α′-Ag₃In [Pm3̄m, no. 221] / r²SCAN+D4 / mean Fermi speed 12.77 10⁵ m/s
SnZnS₂ (tin zinc sulfide) [P4mm, no. 99] / rev-vdW-DF2 / mean Fermi speed 4.180 10⁵ m/s